Simulation summary

According to r2SCAN meta-GGA, Hf3Mn2Ga4 (space group C2/m, No. 12) has a resistivity times mean free path along worst axis of 39.2 ×10⁻¹⁶ Ω m². According to r2SCAN meta-GGA, Ba2Pd6AuSi (space group C2/m) has a resistivity times mean free path along worst axis of 34.2 ×10⁻¹⁶ Ω m². At the r2SCAN meta-GGA level, Cr2Co3Zn (space group P4/mmm) shows a resistivity times mean free path along worst axis of 34.7 ×10⁻¹⁶ Ω m² and a spin polarisation of current of 24 %. At the r2SCAN+rVV10 level, SrAg2Sb2 (space group I4/mmm) shows a resistivity times mean free path along worst axis of 25.8 ×10⁻¹⁶ Ω m². At the r2SCAN meta-GGA level, La2Ir2Al (space group Immm, No. 71) shows a resistivity times mean free path along worst axis of 26.6 ×10⁻¹⁶ Ω m². At the r2SCAN meta-GGA level, Y2Cu4ZnSi3 (space group P-4m2) shows a resistivity times mean free path along worst axis of 18.9 ×10⁻¹⁶ Ω m². According to r2SCAN meta-GGA, TiV6Mo3 (space group P21/m) has a resistivity times mean free path along worst axis of 13.7 ×10⁻¹⁶ Ω m². At the r2SCAN meta-GGA level, ZrPd9Bi2 (space group P4/mmm, No. 123) shows a resistivity times mean free path along worst axis of 27.5 ×10⁻¹⁶ Ω m². At the r2SCAN+rVV10 level, SnAs2Po4 (space group R-3m, No. 166) shows a resistivity times mean free path along worst axis of 245 ×10⁻¹⁶ Ω m². At the r2SCAN meta-GGA level, Y5Hf (space group Cmmm) shows a resistivity times mean free path along worst axis of 22.7 ×10⁻¹⁶ Ω m² and a spin polarisation of current of -55 %. At the r2SCAN meta-GGA level, Y4MgRh3O12 (space group P-1) shows a resistivity times mean free path along worst axis of 134 ×10⁻¹⁶ Ω m² and a spin polarisation of current of -99 %. At the r2SCAN meta-GGA level, Ba2AuIn5 (space group Cmcm, No. 63) shows a resistivity times mean free path along worst axis of 38.7 ×10⁻¹⁶ Ω m².